RPBE predicts that cubic STO (+2.4% biaxial strain in the (110) plane) has a strain energy per atom of 14.40 meV per atom and an average in-plane stress (tensile positive) of 7.341 GPa.

PET-OMAD-S (machine-learned potential) predicts that Hf2Nb3N5 [R-3m] has a bulk modulus K of 281 GPa.

GGA-PBE gives Cd3SeTe2 [I-4m2, #119] (-3.6% uniaxial strain along [100]) (remark: doubtful: the gap is so narrow that the bands may be inverted) an electron effective mass m* of 0.04 m_e.

r²SCAN+D3(BJ) gives WHfS3Se [P3m1, #156] (remark: doubtful) an average DOS within approximately ±0.2 eV of the Fermi level of 0.165 states/eV per atom.